## LiF (space group Fm-3m), +1% uniaxial strain along [001]
MACE-MPA-0 (machine-learned potential) results
strain energy Es: 0.239 meV/atom
σ (uniaxial, tension positive): 0.875 GPa

## tetragonal HZO (HfZrO₄) (space group P-4m2, No. 115), -3% uniaxial strain along [001]
MACE-MPA-0+D3(BJ) (machine-learned potential) results
strain energy Es: 10.14 meV/atom
σ (uniaxial, tension positive): -9.968 GPa

## tetragonal CrNbF₆ (space group I4/mmm, No. 139), +1.5% biaxial strain in the (001) plane
MACE-MPA-0+D3(BJ) (machine-learned potential) results
strain energy Es: 5.482 meV/atom
mean in-plane stress σ∥ (positive = tensile): 3.112 GPa

## MoSSe, 2D sheet, +1.5% biaxial strain in its plane
PET-MAD-S 1.6 (machine-learned potential) results
strain energy Es: 5.945 meV/atom
mean in-plane stress (σxx + σyy)/2 (negative in compression): 1.986 N/m